Task: estimate the DFT (r2SCAN) result for Mg4PtAu3Sb4 (magnesium platinum gold antimonide) (space group P-43m, cubic) (remark: doubtful).
Answer: near-Fermi-level density of states (DOS, window half-width ≈ 0.4 eV) 0.170 states/eV per atom

Task: estimate the DFT-PBEsol result for ordered Cs0.5Rb0.5MgBi (space group P4mm, tetragonal).
Answer: frequency of the highest optical mode at Γ in the computed cell 239.6 1/cm and mixing energy relative to CsMgBi and RbMgBi in the P4/nmm structure 2.657 meV per atom

Q: What does DFT-PBEsol give for GaAl2B2N5 (space group Imm2)?
A: The polycrystalline longitudinal sound velocity is 10.60 km s⁻¹, the S-wave velocity of the polycrystalline material is 6.245 km s⁻¹ and the elastic Debye temperature θD is 1005 K.

Q: What does r²SCAN+D3(BJ) give for NbSe2Te2Zr (space group P2/m, monoclinic)?
A: The formation energy is -1.0 eV per atom.

Task: estimate the hybrid DFT (HSE06) result for LaBiSc2O6 (space group Imm2).
Answer: theoretical Eg^dir 4.222 eV

Q: What does MACE-MPA-0 (machine-learned potential) give for As2Cd2Ge2P2PbSn (space group P1, triclinic)?
A: The volume is 25 Å³ per atom.

Task: estimate the SCAN+rVV10 result for ordered Fe2Sb0.25As0.5P0.25 (space group Imm2, orthorhombic) (remark: doubtful).
Answer: formation energy -0.1 eV per atom

Q: What does SOGGA give for the Rh-Pd-Zn-Al compound RhPdZnAl (space group P4mm, tetragonal)?
A: The lowest q = 0 optical phonon frequency ν_opt (minus sign if imaginary) is 131.8 1/cm.

Task: estimate the WC result for Cl4F2K2Mn (space group I4/mmm, tetragonal).
Answer: largest single-site spin moment (m_max) 2.750 μB

Q: What does HSEsol give for the Ru-Pt compound Ru5Pt3 (space group Amm2, orthorhombic)?
A: The volume is 14 Å³ per atom.

Task: estimate the DFT-PBEsol result for CGaLaO (space group R-3m, rhombohedral) (remark: doubtful).
Answer: static dielectric constant κ 23

Task: estimate the hybrid DFT (HSE06) result for Sc4PAsBi2 (space group P2/m).
Answer: formation energy -1.2 eV per atom